formula & space group & theory & result \\
\hline
orthorhombic CaVO$_3$ & - & r2SCAN+U & relative volume change on filling with lithium 13.7 %; V$_{avg}$ for Li intercalation 0.83 V; E$_{hull}$ of the Li-filled phase (that phase excluded from the hull) 160 meV/atom; lithium uptake in atoms per formula unit 1; average binding energy per Li atom in the voids 0.83 eV \\
KU$_2$O$_6$ & #225 & r²SCAN & relative volume change on filling with lithium 1.7 %; V$_{avg}$ for Li intercalation 2.42 V; average binding energy per Li atom in the voids 2.42 eV; lithium uptake in atoms per formula unit 1; E$_{hull}$ of the Li-filled phase (that phase excluded from the hull) 61 meV/atom \\
MnSn$_2$O$_6$ & #136 & r2SCAN+U & relative volume change on filling with lithium 10.5 %; V$_{avg}$ for Li intercalation 2.68 V; E$_{hull}$ of the Li-filled phase (that phase excluded from the hull) 84 meV/atom; lithium uptake in atoms per formula unit 1; average binding energy per Li atom in the voids 2.68 eV \\
ZnCoFe$_4$O$_8$ & #216 & r2SCAN+U & relative volume change on filling with lithium 2.0 %; V$_{avg}$ for Li intercalation 1.81 V; E$_{hull}$ of the Li-filled phase (that phase excluded from the hull) 61 meV/atom; average binding energy per Li atom in the voids 1.81 eV \\
β-Mn$_2$V$_2$O$_7$ & - & r2SCAN+U & relative volume change on filling with lithium 3.0 %; V$_{avg}$ for Li intercalation 1.93 V; E$_{hull}$ of the Li-filled phase (that phase excluded from the hull) 97 meV/atom; lithium uptake in atoms per formula unit 2; average binding energy per Li atom in the voids 1.93 eV \\
Mn$_2$Sn$_3$O$_8$ & #12 & r2SCAN+U & relative volume change on filling with lithium 10.0 %; V$_{avg}$ for Li intercalation 1.46 V; E$_{hull}$ of the Li-filled phase (that phase excluded from the hull) 119 meV/atom; lithium uptake in atoms per formula unit 2; average binding energy per Li atom in the voids 1.46 eV \\
Bi$_2$MnScO$_6$ & #15 & r2SCAN+U & relative volume change on filling with lithium 19.5 %; V$_{avg}$ for Li intercalation 1.57 V; E$_{hull}$ of the Li-filled phase (that phase excluded from the hull) 109 meV/atom; lithium uptake in atoms per formula unit 1; average binding energy per Li atom in the voids 1.57 eV \\
MnTaO$_4$ & #2 & r2SCAN+U & relative volume change on filling with lithium 14.3 %; V$_{avg}$ for Li intercalation 2.56 V; E$_{hull}$ of the Li-filled phase (that phase excluded from the hull) 52 meV/atom; lithium uptake in atoms per formula unit 1; average binding energy per Li atom in the voids 2.56 eV \\